Simulation summary

TASK predicts that an O vacancy with added H and F near the interface of orthorhombic Hf0.5Zr0.5O2(100) on amorphous SiO2 (in o-Hf0.5Zr0.5O2, 0.3 Å away from interface 1) (remark: one site in one model; the same calculation in HSE06 missed its lab check) has a position of the +2/0 level above the valence-band top of orthorhombic Hf0.5Zr0.5O2 of 3.08 eV and a position of the 0/-2 level above the valence-band top of orthorhombic Hf0.5Zr0.5O2 of 4.53 eV.
r2SCAN predicts that a V_O carrying 2 extra H atoms near the amorphous Al2O3/orthorhombic Hf0.5Zr0.5O2(100) interface (distance from interface 1 into the amorphous Al2O3: 0.0 Å) (remark: one site in one model; a metastable level in HSE06; the glass itself may hold the carrier; the passivant doesn't stay bonded at the defect; its depth differs with its charge; the same calculation in HSE06 missed its lab check) has a position of the +3/+2 level above the valence-band top of orthorhombic Hf0.5Zr0.5O2 of 0.55 eV.